DFT results

bare GaN(10-10), ordered monolayer of the carboxylic acid C7H6O2 (R-COOH → RCOO* + H*, R = phenyl, H* on a surface anion) by BEEF-vdW on rev-vdW-DF2 geometries (remark: not checked against measurements; a small difference, which magnifies errors) -> incremental reaction energy per added molecule (2.43 → 3.04 nm⁻², negative if exothermic) -3.6 eV, incremental reaction energy per added molecule (3.04 → 4.06 nm⁻², negative if exothermic) -2.2 eV
amorphous In-Ga-Zn oxide (In:Ga:Zn = 3:2:1), O atom (neighbours Ga at 1.85 Å (which has 4 O), In at 2.15 Å (5 O), In at 2.28 Å (6 O)), defect-free, quenched sample 6 by LAK ΔSCF on r2SCAN geometries (remark: not checked against measurements; a learned potential made the glass) -> XPS chemical shift ΔE<sub>b</sub> of the O 1s level relative to its mean in the defect-free film 0.04 eV